{"formula": "Pr2ScGaO6(010)", "sg": "P2_1/c", "xc": "r²SCAN", "E_surf [J/m²]": 1.4}
{"formula": "Gd2V2O2Se3(10-14)", "sg": "R-3m", "xc": "r²SCAN", "E_surf [J/m²]": 0.9}
{"formula": "TiNi2Pt(110)", "sg": "Cmcm", "case": "treated as non-magnetic", "xc": "r²SCAN", "E_surf [J/m²]": 2.2}
{"formula": "VCu(103)", "sg": "P4/nmm", "xc": "r²SCAN", "E_surf [J/m²]": 2.3}
{"formula": "RbKTi4W10Bi2", "sg": "P4mm", "case": "(001) surface", "xc": "r²SCAN+rVV10", "E_surf [J/m²]": 0.1}
{"formula": "La6PdGa2(21-31)", "sg": "P-62m", "xc": "r²SCAN", "E_surf [J/m²]": 0.9}
{"formula": "C51O(10-11)", "sg": "R3", "xc": "r²SCAN", "remark": "may be polar", "E_surf [J/m²]": 4.0}
{"formula": "AcI3(10-2)", "sg": "P2_1/m", "xc": "r²SCAN+rVV10", "E_surf [J/m²]": 0.2}
{"formula": "K3HgInS4(101)", "sg": "P2_12_12_1", "xc": "r²SCAN", "E_surf [J/m²]": 0.2}
{"formula": "Zr2Se3(010)", "sg": "C2/m", "xc": "r²SCAN", "E_surf [J/m²]": 0.6}
{"formula": "MgGeSb2(111)", "sg": "I-42d", "xc": "r²SCAN+rVV10", "remark": "may be polar", "E_surf [J/m²]": 0.7}
{"formula": "YCdScTe4(010)", "sg": "Imma", "xc": "r²SCAN+rVV10", "E_surf [J/m²]": 0.7}
{"formula": "Bi5NiPd10Te7(0001)", "sg": "P3m1", "case": "treated as non-magnetic", "xc": "r²SCAN", "E_surf [J/m²]": 0.2}
{"formula": "SrNd2Ga2O7", "sg": "P1", "case": "(311) surface", "xc": "r²SCAN", "E_surf [J/m²]": 1.3}
{"formula": "Rb2CdCl4", "sg": "I4/mmm", "case": "(110) surface", "xc": "r²SCAN+rVV10", "E_surf [J/m²]": 0.3}
{"formula": "Mn3Co20B6(110)", "sg": "Fm-3m", "xc": "r²SCAN", "E_surf [J/m²]": 2.5}
{"formula": "InGaI3(201)", "sg": "P2_1/c", "xc": "r²SCAN+rVV10", "E_surf [J/m²]": 0.2}
{"formula": "Rb5Ga12Ge14As8", "sg": "F-43m", "case": "(110) surface", "xc": "r²SCAN+rVV10", "E_surf [J/m²]": 0.8}
{"formula": "Sr4Zn3Si3O13", "sg": "P-43n", "case": "(110) surface", "xc": "r²SCAN", "E_surf [J/m²]": 0.7}
{"formula": "Li4RhH5", "sg": "I4/m", "case": "(001) surface", "xc": "r²SCAN", "E_surf [J/m²]": 0.5}
{"formula": "HfAl2(211)", "sg": "Fd-3m", "xc": "r²SCAN", "E_surf [J/m²]": 1.8}
{"formula": "Ni3P(111)", "sg": "Pnma", "case": "treated as non-magnetic", "xc": "r²SCAN+rVV10", "E_surf [J/m²]": 2.1}
{"formula": "RhCu2Be3(103)", "sg": "P4/mmm", "xc": "r²SCAN", "E_surf [J/m²]": 2.1}
{"formula": "La5Th3Ge6(102)", "sg": "Amm2", "xc": "r²SCAN", "E_surf [J/m²]": 1.0}